DFT results

Calculations on the reaction N-H* + Ta(NtBu)(NEt2)3 → N-Ta(NtBu)(NEt2)2* + HNEt2 (first ligand exchange) on β-Si3N4(0001) surface with 6.0 NH2/nm² and 6.0 NH/nm² (1.50 nm² supercell) with RPBE//r2SCAN+rVV10 (remark: not checked against measurements; includes a rearrangement after desorption) yield an energy cost of desorbing the gaseous product from the surface of -2.42 eV.

With HSE06-D3(BJ)//r2SCAN+rVV10, we obtain for the etch step (*O)2Si(CH3)2 + H2O(g) → (*O)2Si(CH3)(OH) + CH4(g) (H2O replacing CH3) on a-SiO2 (4.1 Si-CH3/nm²) (reacting Si: initial d(Si-O) = 1.64, 1.65 Å, d(Si-C) = 1.84, 1.85 Å, 1.85 Å bond broken, 1.45 nm² supercell) (remark: not checked against measurements; a better way to the gas may need less; may include the release of crowding strain; one patch of a glass that a learned potential made; one site of one small amorphous model) an energy required to desorb the volatile reaction product of 0.29 eV.

With rev-vdW-DF2//r2SCAN+rVV10, we obtain for the etch step *WOCl3 + *Cl → WOCl4(g) (the W is an adatom, and takes Cl from the terrace) on W(110) with 3.5 Cl per nm² on its terrace (1.13 nm² cell) (remark: not checked against measurements; its electronic state is in doubt) an energy to desorb the gaseous product from its lowest-energy adsorbed form found of 4.60 eV.

Calculations on the etch step *NH2 + *NH → *N + NH3(g) (NH3 forming from NH2 and a neighbouring NH; once the site has reacted with 3 HF) on clean (10-10) facet of GaN (cell area 0.99 nm²) with r2SCAN+rVV10 (remark: not checked against measurements; a better way to the gas may need less) yield an energy required to desorb the volatile reaction product of 2.00 eV.